Computed values

[transition-state theory on rev-vdW-DF2//r2SCAN+rVV10 (no better than guessing on published processes)] clean TiN(100) vs. a-SiO2 with 4.1 OH/nm², initial uptake of RuO4 with no inhibitor, precursor partial pressure 10 Pa (remark: this method missed its lab check on sticking probabilities; first steps on ideal surfaces, not a film's selectivity; one patch of a glass that a learned potential made; the limits are for a further step that takes 1 s or no time; the slab has a lower form; this approach missed its lab check on selectivity; uptake on TiN(100) may be too high): lower limit of log10 of the uptake rate on TiN(100) over that on SiO2 (150 °C) = 12.2, lower limit of log10 of the uptake rate on TiN(100) over that on SiO2 (250 °C) = 10.7, lower limit of log10 of the uptake rate on TiN(100) over that on SiO2 (350 °C) = 9.6, upper limit of log10 of the uptake rate on TiN(100) over that on SiO2 (150 °C) = 24.7, upper limit of log10 of the uptake rate on TiN(100) over that on SiO2 (250 °C) = 23.1, upper limit of log10 of the uptake rate on TiN(100) over that on SiO2 (350 °C) = 21.9